formula	space group	case	functional	median free path ℓ of the phonons that carry heat [nm]	median velocity of the phonons responsible for heat conduction [km/s]	median lifetime of heat-carrying phonons [ps]
KNbS2	P63/mmc	at 600 K	DFT-r2SCAN	19	2.9	6.4